Simulation summary

ScAuGe in P6_3mc was studied in r²SCAN (remark: may be too low, without LO-TO splitting), where its highest phonon frequency ω_max equals 255 cm^-1.

Ba3PtO5 in P4/mbm was studied in r²SCAN (remark: has imaginary modes; may be too low, without LO-TO splitting), where its highest phonon frequency ω_max equals 666 cm^-1.

K2CdSn in Cmcm was studied in r²SCAN (remark: may be too low, without LO-TO splitting), where its highest phonon frequency ω_max equals 192 cm^-1.

Within r²SCAN, γ-Na2BeF4 is found to have a highest phonon frequency ω_max of 940 cm^-1, a frequency of the highest longitudinal optical (LO) mode at the Γ point of 940 cm^-1, a ⟨ω_ph⟩ of 331 cm^-1, a Debye temperature from the mean lattice vibrational frequency of 636 K, a widest gap in the phonon density of states of 203 cm^-1 and a vibrational energy at 0 K of 61.6 meV/atom.

Within r²SCAN+U, double perovskite Tb2NiMnO6 is found to have a highest phonon frequency ω_max of 673 cm^-1, a frequency of the highest longitudinal optical (LO) mode at the Γ point of 667 cm^-1, a ⟨ω_ph⟩ of 350 cm^-1, a Debye temperature from the mean lattice vibrational frequency of 671 K, a widest gap in the phonon density of states of 9 cm^-1 and a vibrational energy at 0 K of 65.1 meV/atom.

Within r²SCAN+rVV10, MgZnTe2 in Pna21 is found to have a highest phonon frequency ω_max of 278 cm^-1, a frequency of the highest longitudinal optical (LO) mode at the Γ point of 278 cm^-1, a ⟨ω_ph⟩ of 143 cm^-1, a Debye temperature from the mean lattice vibrational frequency of 275 K, a widest gap in the phonon density of states of 54 cm^-1 and a vibrational energy at 0 K of 26.7 meV/atom.

Within r²SCAN, Lu6RuO12 in R-3 (remark: may be too low, without LO-TO splitting) is found to have a highest phonon frequency ω_max of 647 cm^-1.

Within r²SCAN, FeGe2 in I4/mcm is found to have a highest phonon frequency ω_max of 300 cm^-1, a ⟨ω_ph⟩ of 175 cm^-1, a Debye temperature from the mean lattice vibrational frequency of 335 K, a widest gap in the phonon density of states of 0 cm^-1, a vibrational energy at 0 K of 32.5 meV/atom and an isochoric specific heat capacity (298 K) of 0.349 J/g·K.

Within r²SCAN, Y(CH3ON)2(HCO2)3 in C2 is found to have a highest phonon frequency ω_max of 3561 cm^-1, a frequency of the highest longitudinal optical (LO) mode at the Γ point of 3561 cm^-1, a ⟨ω_ph⟩ of 991 cm^-1, a Debye temperature from the mean lattice vibrational frequency of 1901 K, a widest gap in the phonon density of states of 1214 cm^-1 and a vibrational energy at 0 K of 184.3 meV/atom.

Within r²SCAN, AuSn in Pnma is found to have a highest phonon frequency ω_max of 142 cm^-1, a ⟨ω_ph⟩ of 81 cm^-1, a Debye temperature from the mean lattice vibrational frequency of 155 K, a widest gap in the phonon density of states of 0 cm^-1, a vibrational energy at 0 K of 15.0 meV/atom and an isochoric specific heat capacity (298 K) of 0.156 J/g·K.

BiCrTeO6 in P-31c was studied in r²SCAN+U, where its highest phonon frequency ω_max equals 713 cm^-1, its ⟨ω_ph⟩ equals 373 cm^-1, its Debye temperature from the mean lattice vibrational frequency equals 715 K, its widest gap in the phonon density of states equals 53 cm^-1, its vibrational energy at 0 K equals 69.3 meV/atom and its isochoric specific heat capacity (298 K) equals 0.346 J/g·K.

AuCrSnSe3 in Cmcm was studied in r²SCAN (remark: may be too low, without LO-TO splitting), where its highest phonon frequency ω_max equals 261 cm^-1.

Within r²SCAN+rVV10, KAgBr3 in R-3c (remark: has imaginary modes; may be too low, without LO-TO splitting) is found to have a highest phonon frequency ω_max of 196 cm^-1.

BaMgPF in P4/nmm was studied in r²SCAN, where its highest phonon frequency ω_max equals 379 cm^-1, its frequency of the highest longitudinal optical (LO) mode at the Γ point equals 379 cm^-1, its ⟨ω_ph⟩ equals 202 cm^-1, its Debye temperature from the mean lattice vibrational frequency equals 388 K, its widest gap in the phonon density of states equals 8 cm^-1 and its vibrational energy at 0 K equals 37.6 meV/atom.

RbPbIO6 in P6322 was studied in r²SCAN, where its highest phonon frequency ω_max equals 686 cm^-1, its frequency of the highest longitudinal optical (LO) mode at the Γ point equals 686 cm^-1, its ⟨ω_ph⟩ equals 340 cm^-1, its Debye temperature from the mean lattice vibrational frequency equals 652 K, its widest gap in the phonon density of states equals 76 cm^-1 and its vibrational energy at 0 K equals 63.2 meV/atom.

CsIO3 in R3m was studied in r²SCAN, where its highest phonon frequency ω_max equals 806 cm^-1, its frequency of the highest longitudinal optical (LO) mode at the Γ point equals 806 cm^-1, its ⟨ω_ph⟩ equals 273 cm^-1, its Debye temperature from the mean lattice vibrational frequency equals 524 K, its widest gap in the phonon density of states equals 362 cm^-1 and its vibrational energy at 0 K equals 50.8 meV/atom.